- Ge1 N2 O1 Si1 in Cm, 1/1 superlattice: DFT (LDA) mean bond length at the Si site for 4-fold coordination 1.703 Å, mean bond length at the Ge site for 4-fold coordination 1.811 Å